Simulation summary

## rhombohedral Sc4PtNi2Ga (space group R-3m)
SCAN+rVV10 results
calculated band gap: 0.00 eV